{"compound": "BaSrRuO4", "space_group": "I4mm", "method": "SevenNet-0 (machine-learned potential)", "bulk modulus B0 [GPa]": 99}
{"compound": "InVN2Cl2", "space_group": "Cm", "system": "-1% biaxial strain in the (100) plane", "method": "PET-MAD-S 1.6+D3(BJ) (machine-learned potential)", "average volume per atom [Å³ per atom]": 18.7}